## bare Co(0001) surface, reaction CoCp2 → Co(C5H5)* + C5H5* (CoCp2 = bis(cyclopentadienyl)cobalt) at a full inhibitor layer of acetic acid (bound by AcOH → C2H3O2* + ½ H2; 6.8 per nm²), 1.47 nm² cell, gas at 10 Pa
transition-state theory on r2SCAN+rVV10 results
remark: not checked against measurements; a structure isn't fully relaxed; a surface atom is drawn up, over an unknown barrier; from a constrained structure, not a true saddle; the final products' energy is unknown; with estimated vibrations
log10(r_net / s⁻¹) per site at 150 °C, competing reactions neglected: -45.2
log10(r_net / s⁻¹) per site at 250 °C, competing reactions neglected: -36.8
log10(r_net / s⁻¹) per site at 350 °C, competing reactions neglected: -31.1